compound & symmetry & case & theory & remark & result \\
\hline
β1-Cu3Al & - & point defect Ge_Al, 1 in 8 & HSE12 & - & density of states within about 0.4 eV of the Fermi energy 0.217 states/eV per atom \\
tetragonal Cu5 Pd2 Rh1 & I4/mmm, tetragonal & - & PET-MAD-S 1.6 (machine-learned potential) & - & elastic modulus C44 100.0 GPa; Voigt-Reuss-Hill Poisson ratio ν_VRH 0.367; aggregate compressional wave velocity VP 4.630 km/s; polycrystalline transverse sound velocity 2.125 km/s; Debye temperature ΘD from the average sound velocity 305.3 K \\
monoclinic O8 Pb5 Sn1 & P2/m, monoclinic & - & HSE06 hybrid DFT & - & threshold energy for strong absorption (10 per micrometer) 3.368 eV; reflectance at 589 nm 17.81 %; n at 589 nm 2.460; extinction coefficient at 589 nm 0.000; n at 193 nm 2.386; extinction coefficient at 193 nm 1.449 \\
In5 Ti2 & - & film with its surfaces parallel to the (100) planes, about 10 Å thick, with Ga for the outermost In & HSE06 hybrid DFT & doubtful & vacuum work function 3.69 eV \\
Ta2V3Co & R-3m & Nb substituting for V, 1 in 12 & r2SCAN meta-GGA & - & density of states within about 0.4 eV of the Fermi energy 1.031 states/eV per atom \\
monoclinic Co1 Rh2 Se6 & C2/m, monoclinic & - & MACE-MPA-0 (machine-learned potential) & - & cell volume per atom 19.0 Å³/atom \\
monoclinic Ba3 O13 V4 & C2/c, monoclinic & point defect H_O (site 1 of 7), 1 in 26 & DSH & doubtful & computed width of the largest electronic gap close to EF 4.219 eV \\
tetragonal Al2 Co3 Ti5(110) & P4/mmm, tetragonal & 8.1 Å film & vdW-DF-C09 & - & density of states within about 0.2 eV of the Fermi energy 1.112 states/eV per atom; spin polarization around the Fermi energy 1.96 %; largest local spin magnetic moment μ_spin 0.374 μB \\
TbPtP & P-6m2 & (11-20) surface, 4.1 Å film & LDA+U & - & density of states within about 0.2 eV of the Fermi energy 0.550 states/eV per atom; spin polarization around the Fermi energy 32.07 %; largest local spin magnetic moment μ_spin 5.946 μB \\
trigonal Cr2 O6 Y1(11-20) & P-31m, trigonal & 9.8 Å film & HSE12s & - & computed electronic band gap 2.64 eV \\
monoclinic Au6 In3 Sb2(001) & P21/c, monoclinic & 9.8 Å film & r2SCAN meta-GGA & doubtful: the cells may differ in a second way, such as a distortion that only some of them made, so their differences needn't come from the stated change & vacuum work function 4.42 eV \\
Sn2GeSi5 & P3m1 & Ga substituting for Ge (site 2 of 2), 1 in 6 & DFT (PBEsol) & - & energy of substitution 0.13 eV \\
BaAl2Ti2O8 & P-3 & (10-11) surface, 8.2 Å film & DFT (PBEsol) & - & CBM depth below vacuum 2.45 eV \\
monoclinic Mo2 S1 Se2 Te1 & Pm, monoclinic & - & r2SCAN-L & doubtful: it includes the strain energy of another functional's geometry & E_form -0.61 eV/atom \\
monoclinic Mg2 S3 Se3 Zn4 & Cm, monoclinic & point defect V_Zn[0] (site 4 of 4), 24-atom cell & DFT-LDA & doubtful & total spin magnetic moment of the cell 0.125 μB; largest local spin magnetic moment μ_spin 0.040 μB \\
monoclinic Al2 As6 Ga3 In1(100) & C2, monoclinic & 6.1 Å film & HSE06 hybrid DFT & - & ⟨dNN⟩ 2.462 angstrom; slab thickness d between the centres of the outermost atoms 4.756 angstrom; shortest interatomic distance 2.438 angstrom \\